[r2SCAN+rVV10] KMnF3(100) with a ZnGa2O4(100) overlayer: work of separation (WoS) = 1.35 J/m², minimum distance across the interface d_min = 1.88 Å, interface dipole (ID) = 1.94 eV
[r2SCAN+rVV10] SrO(100) with a CaZrO3(010) overlayer: work of separation (WoS) = 1.03 J/m², minimum distance across the interface d_min = 2.23 Å, interface dipole (ID) = 2.17 eV